sodium bismuth disulfide (R3m, rhombohedral) by r2SCAN → volume 24.4 Å³ per atom
BaCaPt₂O₆ (Amm2, orthorhombic) by MACE-MPA-0 (machine-learned potential) → volume 13.1 Å³ per atom
Ga3AlPAs3 (P3m1) by HSE06 → volume 22.3 Å³ per atom
Sn₃Si₆C (Imm2, orthorhombic), +2% biaxial strain parallel to (001) by PBEsol → volume 22.0 Å³ per atom
MgCd₃Te₄ (I4̄2m, tetragonal) by LAK → volume 36.7 Å³ per atom
tetragonal perovskite strontium hafnium oxide, -0.75% biaxial strain parallel to (110) by optB88-vdW → volume 13.6 Å³ per atom
InGa₃P₂Sb₂ (C2, monoclinic) by r2SCAN → volume 25.5 Å³ per atom
Ba₂YZrO₆ (C2/m, monoclinic) by MACE-MPA-0 (machine-learned potential) → volume 16.4 Å³ per atom
LaBiGa2O6 (R3) by PBEsol → volume 11.8 Å³ per atom
Cd₃MgS₃Te (P3m1, trigonal) by PET-OMAD-S (machine-learned potential) → volume 26.3 Å³ per atom
fergusonite lutetium orthoniobate (C2/c, monoclinic), +2% biaxial strain parallel to (001) by r2SCAN → volume 12.1 Å³ per atom
InGa₂N₃ (I4̄m2, tetragonal), -1.5% strain applied along the [001] axis by SCAN+rVV10 → volume 12.6 Å³ per atom
rubidium tin tribromide (R3̄c, rhombohedral) by r2SCAN → volume 37.9 Å³ per atom
Au₂ZnGeTe₄ (I4̄2m, tetragonal) by r2SCAN → volume 30.1 Å³ per atom
TiVW (P4/nmm, tetragonal) by AM05 → volume 14.9 Å³ per atom
Pd₃Al (Immm, orthorhombic) by r2SCAN → volume 14.6 Å³ per atom